A surface Rh atom (bonded to 9 Rh, and to O of the adsorbate; 0.1 Å above the adsorbate-free surface's top heavy atom) beside reacted HCOOH (split into CHO2 (on Rh) and H (on Rh)) on clean Rh(111) (θ = 1.01 nm⁻²) was studied in PBEsol ΔSCF on r2SCAN+rVV10 geometries (remark: other products may be lower), where its Rh 3d5/2 XPS peak position on a Fermi-referenced binding-energy scale calibrated with one measured line equals 307.04 eV and its Rh 3d5/2 relative binding energy (substrate line set to zero) equals -0.17 eV.